First-principles data

According to DFT (r2SCAN), the (11-20) surface of CdGa4As4Se in R3m has an E_vac − E_VBM of 5.30 eV.

At the r²SCAN+rVV10 level, a RuSeTe(100) slab in P213, #198 shows an E_vac − E_VBM of 5.13 eV.